{"compound": "HgB2C8N8", "space_group": "P-3m1", "method": "r2SCAN+D3(BJ)", "remark": "doubtful", "hole mass (harmonic mean over directions) [m_e]": 3.502}
{"compound": "TiTa2W4", "space_group": "C2/m", "method": "WC", "density of states within about 0.2 eV of the Fermi level [states/eV per atom]": 0.773}
{"compound": "YHfNi2", "space_group": "P4/mmm", "method": "rev-vdW-DF2", "volume [Å³/atom]": 17.3}
{"compound": "Cd5S2SeTe2", "space_group": "Cm", "method": "PET-OMAD-S (machine-learned potential)", "volume [Å³/atom]": 28.9}
{"compound": "InGa4P3Sb2", "space_group": "Imm2", "method": "PBEsol", "volume [Å³/atom]": 24.3}
{"compound": "TiTa2Cu", "space_group": "P4mm", "method": "PET-OMat-S (machine-learned potential)", "lowest optical phonon at the zone centre (negative if imaginary) [cm⁻¹]": 112.6}
{"compound": "Y6WSe12", "space_group": "R-3", "method": "PET-OMAD-S (machine-learned potential)", "shear modulus (Hill average) [GPa]": 22.49, "Young's modulus (Hill average) [GPa]": 59.28, "elastic constant C11 [GPa]": 87.99, "elastic constant C12 [GPa]": 49.69, "elastic constant C13 [GPa]": 35.99, "elastic constant C33 [GPa]": 74.57}
{"compound": "FeNb2Se6", "space_group": "C2/m", "method": "rVV10", "density of states within about 0.2 eV of the Fermi level [states/eV per atom]": 0.377, "spin polarisation near the Fermi level [%]": -54.61, "largest spin moment on one atom [μB]": 2.290}